According to DFT-LDA, a 2D sheet of ordered In0.5Ga0.5Se (Pmma) (1 layer) (remark: doubtful) has a harmonic mean of the directional hole effective masses of 4.002 mₑ.